Simulation summary

Crystal, Space group, System, Functional, Cubic forces at classical thermal displacements percent of harmonic, Four phonon percent of heat carrying phonons scattering, Tunnelling percent of conductivity
ilmenite SnTiO3, -, 300 K, r²SCAN+rVV10, 16, 6, 3
Ca3SbN, Pm-3m, at 600 K, DFT (r2SCAN), 19, 20, 10
cubic perovskite potassium magnesium hydride, -, 600 K, DFT (r2SCAN), 25, 14, 8
Cr3AlMn2Se8, #166, 600 K, DFT (r2SCAN), 25, 9, 5
ordered AuGaSe1.5S0.5, #5, 300 K, DFT (r2SCAN), 21, 17, 8
β-lithium vanadyl phosphate, -, 600 K, r²SCAN+U, 20, 20, 38
Rb2PtI6O18, #148, 300 K, DFT (r2SCAN), 16, 10, 23
defect spinel Ti3Zn2O8, -, 300 K, DFT (r2SCAN), 15, 6, 7
RhCoAgF6, #149, 300 K, r²SCAN+U, 20, 15, 12
Co3NiO8, #166, 600 K, r²SCAN+U+rVV10, 17, 7, 2
NbLa2RbO6, #12, 600 K, DFT (r2SCAN), 21, 9, 27
VAlCe3S7, #173, 600 K, DFT (r2SCAN), 25, 8, 25